Computed values

Within rev-vdW-DF2, Si2Cl6 adsorbed on the Co/Si-terminated CoSi(100) surface (remark: some starts fell apart, so it may be short-lived) is found to have a shortest Cl–Co bond length between adsorbate and surface of 2.28 Å, a shortest Si–Co bond length between adsorbate and surface of 2.27 Å, a longest intra-adsorbate Cl-Si bond length of 2.40 Å and a silicon–silicon bond length in the adsorbate of 2.43 Å.